At the DFT (LDA) level, MnAlF5 in Immm (+2.4% biaxial strain in the (100) plane, other dimensions held) shows a net magnetic moment of 0.71 μB per atom.
At the DFT (LDA) level, Ir$_6$CoFe$_2$ in P$\bar{3}$1m shows a net magnetic moment of 0.56 μB per atom.